First-principles data

amorphous SiO2/largely crystalline HfO2 with a mixed oxide layer of 75% Mg and 25% Sr / r2SCAN meta-GGA (remark: a learned potential made the glass) / threshold voltage shift: -0.595 V / thickness increase: 1.719 angstrom / E_form per cation w.r.t. crystalline oxide: -0.273 eV
a-SiO2/largely crystalline HfO2 stack with a dipole layer of PmO_x / r2SCAN meta-GGA (remark: a learned potential made the glass) / threshold voltage shift: -0.532 V / thickness increase: 2.658 angstrom / E_form per cation w.r.t. crystalline oxide: -0.294 eV
amorphous SiO2/largely crystalline HfO2 with an oxide layer of 75% Be and 25% Ta / r2SCAN meta-GGA (remark: a learned potential made the glass) / threshold voltage shift: 0.172 V / thickness increase: 1.651 angstrom / E_form per cation w.r.t. crystalline oxide: 0.479 eV
amorphous SiO2/largely crystalline HfO2 with an oxide layer of Nd / r2SCAN meta-GGA (remark: a learned potential made the glass) / threshold voltage shift: -0.508 V / thickness increase: 2.702 angstrom / E_form per cation w.r.t. crystalline oxide: -0.358 eV
amorphous SiO2/largely crystalline HfO2 with a mixed oxide layer of 75% Sr and 25% Sn / r2SCAN meta-GGA (remark: a learned potential made the glass) / threshold voltage shift: -0.890 V / thickness increase: 2.574 angstrom / E_form per cation w.r.t. crystalline oxide: -0.714 eV
amorphous SiO2/largely crystalline HfO2 with a mixed oxide layer of 75% Na and 25% In / r2SCAN meta-GGA (remark: a learned potential made the glass) / threshold voltage shift: -1.382 V / thickness increase: 1.773 angstrom / E_form per cation w.r.t. crystalline oxide: -0.896 eV
amorphous SiO2/largely crystalline HfO2 with an oxide layer of 75% U and 25% Yb / r2SCAN meta-GGA (remark: a learned potential made the glass) / threshold voltage shift: -0.079 V / thickness increase: 3.647 angstrom / E_form per cation w.r.t. crystalline oxide: 0.291 eV
amorphous SiO2/largely crystalline HfO2 with a mixed oxide layer of 75% Ta and 25% Ca / r2SCAN meta-GGA (remark: a learned potential made the glass) / threshold voltage shift: -0.268 V / thickness increase: 3.000 angstrom / E_form per cation w.r.t. crystalline oxide: -0.116 eV